Simulation summary

Formula, Space group, Case, Method, Remark, Hole mass (harmonic mean over directions) [m_e], experiment
Bi2FeAlO6, "Pmm2, No. 25", -1% biaxial strain in the (001) plane, rev-vdW-DF2, not the ground state; doubtful, 7.241, -
Mg3CdF8, Cmmm, +3% uniaxial strain along [100], vdW-DF, doubtful, 1.676, -
tin selenide (SnSe), "Cmcm, No. 63", -1% uniaxial strain along [100], optB88-vdW, -, 0.117, "unstrained SnSe (orthorhombic, distorted NaCl, Pnma): hole mass = 0.15 m_e"
YScIn2N4, "P2/m, No. 10", -, revPBE, doubtful, 0.425, -